Simulation summary

Calculations on YWN$_3$ (Pmc2$_1$, no. 26) with DFT-r2SCAN yield a ΔE$_f$ of -1.2 eV atom⁻¹.

With MACE-MPA-0 (machine-learned potential), we obtain for Mo$_5$Ru$_3$ (P4/mmm, no. 123) a ΔE$_f$ of 0.2 eV atom⁻¹.

Calculations on InAl$_3$N$_3$P (P3m1, no. 156) with DFT-HSE06 yield a ΔE$_f$ of -0.7 eV atom⁻¹.

Calculations on Ga$_4$AlBN$_6$ (R3, no. 146) with DFT-r2SCAN yield a ΔE$_f$ of -0.8 eV atom⁻¹.

Calculations on KSiO$_2$H (Cmcm, no. 63) with DFT-r2SCAN yield a ΔE$_f$ of -1.5 eV atom⁻¹.

With PET-OMat-S (machine-learned potential), we obtain for Zr5Co4Cu (P4/mmm) a ΔE$_f$ of -0.3 eV atom⁻¹.

Calculations on AlGa$_3$Se$_4$ (C2, no. 5) with r²SCAN+D4 yield a ΔE$_f$ of -0.6 eV atom⁻¹.

With DFT-PBEsol, we obtain for TaZnGaMg (I-4m2) a ΔE$_f$ of 0.1 eV atom⁻¹.

With DFT (LDA), we obtain for Zn$_2$OCl$_2$ (P$\bar{3}$m1, no. 164) a ΔE$_f$ of -1.3 eV atom⁻¹.

Calculations on CaGa2P2O7 (R32) with PBEsol+D3(BJ) (remark: doubtful: it includes the strain energy of another functional's geometry) yield a ΔE$_f$ of -2.1 eV atom⁻¹.

Calculations on TlPO$_4$ (thallium(III) phosphate) (I$\bar{4}$, no. 82) with DFT-PBEsol yield a ΔE$_f$ of -1.6 eV atom⁻¹.

With RPA@PBEsol, we obtain for TiW$_2$CN$_2$ (P3m1, no. 156) (remark: doubtful: it includes the strain energy of another functional's geometry) a ΔE$_f$ of -0.6 eV atom⁻¹.

With optB88-vdW, we obtain for HfTiPtSe6 (P3m1) (remark: doubtful: it includes the strain energy of another functional's geometry) a ΔE$_f$ of -1.0 eV atom⁻¹.

Calculations on Ta$_2$W$_3$Ni (R$\bar{3}$m, no. 166) with DFT-r2SCAN yield a ΔE$_f$ of 0.1 eV atom⁻¹.

With DFT-PBEsol, we obtain for PtAg$_5$ (Cmmm, no. 65) a ΔE$_f$ of 0.0 eV atom⁻¹.

With DFT-r2SCAN, we obtain for Mg$_2$CuInSe$_4$ (Cm, no. 8) a ΔE$_f$ of -1.0 eV atom⁻¹.

Calculations on BaCuAuF$_6$ (C2, no. 5) with DFT-HSE06 yield a ΔE$_f$ of -2.2 eV atom⁻¹.

With rVV10, we obtain for BaSrGe$_4$As$_4$ (P2/m, no. 10) a ΔE$_f$ of -0.4 eV atom⁻¹.

Calculations on HfRh$_4$Zn$_2$Si (P4/mmm, no. 123) with DFT-PBEsol yield a ΔE$_f$ of -0.8 eV atom⁻¹.

With MACE-MPA-0 (machine-learned potential), we obtain for Ag2InBSe4 (I-4) a ΔE$_f$ of -0.3 eV atom⁻¹.

Calculations on ZrTiNSe (R3m) with DFT-HSE06 (remark: doubtful: it includes the strain energy of another functional's geometry) yield a ΔE$_f$ of -1.5 eV atom⁻¹.

With r²SCAN+D3(BJ), we obtain for LaY2CuO6 (Pm) (remark: doubtful: it includes the strain energy of another functional's geometry) a ΔE$_f$ of -3.0 eV atom⁻¹.

With rev-vdW-DF2, we obtain for SrIn$_5$ (P6/mmm, no. 191) a ΔE$_f$ of -0.2 eV atom⁻¹.

With BEEF-vdW, we obtain for Zr$_2$PtPd (Amm2, no. 38) a ΔE$_f$ of -0.8 eV atom⁻¹.